Compound  Case  Functional  Remark  E(+5/+4) − EV, with EV of amorphous In2O3 [eV]
In vacancy with 2 added H atoms near the amorphous HfO2/amorphous In2O3 interface  3.0 Å into the amorphous In2O3 from interface 1  TASK  one site in one model; a metastable level in HSE06; the glass itself may hold the carrier; includes a wider rearrangement of the stack; a broken-symmetry spin state; the same calculation in HSE06 missed its lab check  0.06